vdW-DF-C09 predicts that trigonal MgZn₃O₄ (P3m1, no. 156) (ε_biax = -2.25% in the (101̄0) plane) has an electron band mass of 0.20 m_e.

DFT-LDA gives tetragonal Na₂Zn₂SiSe (P4mm, no. 99) (remark: doubtful: the gap is so narrow that the bands may be inverted) an electron band mass of 0.13 m_e.